Calculated properties

When the etch step *Ta + *Cl → TaCl(g) (the Ta is an adatom, and takes Cl from the terrace) on Ta(110) with 0.8 Cl/nm² on the terrace (A = 1.23 nm² per surface cell) is calculated with r2SCAN+rVV10, the Ta-Cl distance at the transition state (a bond that the reaction forms) is 2.55 Å, the Ta-Cl distance at the transition state (a bond that the reaction breaks, shorter of two) is 3.26 Å, the Ta-Cl distance at the transition state (a bond that the reaction breaks, longer of two) is 4.16 Å and the lower bound on the transition state's imaginary frequency is 82 cm-1.